DFT results

[r²SCAN] HHfLuO₃ (R3m, rhombohedral): V/N = 11.1 Å^3/atom
[r²SCAN] Si₅V₆ (Ibam, orthorhombic): elastic shear modulus = 131 GPa, Young's modulus E = 316 GPa
[DD-r2SCANH with spin-orbit coupling] GeInNaSe₄ (I4̄, tetragonal): offset of the lowest direct gap above the band gap computed with DD-r²SCANH = 0.01 eV
[r2SCAN+rVV10] Se₂TeZr (Pm, monoclinic): V/N = 26.0 Å^3/atom